According to HSE06, inverse spinel copper ferrite (Imma) has an enthalpy of formation of -1.4 eV atom⁻¹. In experiments on CuFe2O4 (phase not stated), the formation enthalpy is -230.69 kcal/mol, or -1.4291 eV/atom (single crystal, 298 K).
According to r2SCAN, tetragonal BaIr2Ge2 (I4/mmm) has an enthalpy of formation of -0.7 eV atom⁻¹.
At the r2SCAN+rVV10 level, rhombohedral Cs3Au3Sb2 (R-3m) shows an enthalpy of formation of -0.6 eV atom⁻¹.
According to r2SCAN, Ag5Sn2Cl9 (I4/mmm) has an enthalpy of formation of -0.7 eV atom⁻¹.